At the N12 level, LiC2HO2 (0 1 0) (#2) (4.7 Å thick film) shows an electron affinity χ of 2.77 eV.
At the LDA level, Al3As2Sb (1 0 0) (#31) (12.4 Å thick film) shows an electron affinity χ of 4.34 eV.
According to r2SCAN, In3Al2PAs4 (1 0 0) (#44) (6.2 Å thick film) has an electron affinity χ of 4.69 eV.
At the LDA level, Ti2Se3 (10-11) (#167) (5.2 Å thick film) shows an electron affinity χ of 4.88 eV.
According to HSE06, CaBi2O4 (0 1 0) (#43) (8.9 Å thick film) has an electron affinity χ of 2.19 eV.
According to LDA, Pb2CdSSe2 (0 1 0) (#44) (8.9 Å thick film) has an electron affinity χ of 4.08 eV.
According to PBEsol, thallium trifluoride (0 1 0) (#62) (7.1 Å thick film) has an electron affinity χ of 7.48 eV.
At the r2SCAN+D3(BJ)-ATM level, Cd3STe2 (11-20) (#156) (11.1 Å thick film) shows an electron affinity χ of 3.98 eV.
At the PBEsol level, the (100) surface of CsSbF4 (C2) (7.5 Å film) shows an electron affinity χ of 2.40 eV.
According to MVS, CsTlO2 (11-20) (#166) (3.5 Å thick film) has an electron affinity χ of 1.78 eV.
According to PBEsol, EuFCl (1 0 0) (#129) (6.0 Å thick film) has an electron affinity χ of 1.84 eV.
According to r2SCAN, a neutral Mo-on-Te antisite defect (next to 1 Mo and 2 W) in a sheet of W2MoS4Te2 (supercell of 27 atoms) (remark: doubtful) has an electron affinity χ of 3.53 eV.
According to HSE12s, L-Mg2NF (0 0 1) (10.0 Å thick film) has an electron affinity χ of 1.64 eV.
According to PBEsol+D3(BJ), a (100) film of Pb4CdTe5 (about 8 Å thick ({322} on the underlying cubic axes)) has an electron affinity χ of 4.14 eV.
At the TASK level, a 2D slab of InRhBr6 (#5) (1-layer-thick film) shows an electron affinity χ of 4.60 eV.
At the HSE06 level, a 2D slab of Bi2Sb2S3Se3 (remark: doubtful) shows an electron affinity χ of 4.22 eV.
At the PBEsol level, Mg2AgInSe4 (0 1 0) (#8) (4.3 Å thick film) shows an electron affinity χ of 3.90 eV.
At the WC level, Cs2SrMnBr6 (10-10) (#164) (6.7 Å thick film) shows an electron affinity χ of 2.68 eV.
According to HSE03, Cd2OSe (1 0 0) (#62) (12.0 Å thick film) has an electron affinity χ of 4.49 eV.
At the PBEsol level, the (11-20) surface of Mg2Cd3S4Te (R3m) (6.3 Å film) shows an electron affinity χ of 3.86 eV.
At the PBEsol+D3 level, BeZn2Te3 (1 0 0) (#44) (4.2 Å thick film) shows an electron affinity χ of 2.87 eV.
At the r2SCAN level, the (010) surface of MgCd2Hg2Te5 (Imm2) (6.9 Å film) shows an electron affinity χ of 3.89 eV.
According to PBEsol, RhAsS (0 0 1) (#198) (11.5 Å thick film) has an electron affinity χ of 4.76 eV.
At the r2SCAN level, the (110) surface of PbSn2SSe2 (I4/mmm) (8.9 Å film) shows an electron affinity χ of 3.58 eV.